Simulation summary

Formula, System, Functional, Remark, Quadrupole coupling C_Q of ¹¹⁵In [MHz], Field-gradient asymmetry η
amorphous InGaZnO4 with a low mass density of 5.53 g cm⁻³, "In atom (bonded to 5 O and 1 H; to 5 O without the defect; 2.04 Å from the defect) at interstitial H (charge -1; as H on metal; nearest metals In at 1.9 Å, In at 2.0 Å, In at 3.6 Å, In at 3.7 Å and In at 3.7 Å)", DFT-r2SCAN, "such values missed their lab check, which had only other elements; a learned potential made the glass; usually not the lowest form at this charge", -206, 0.68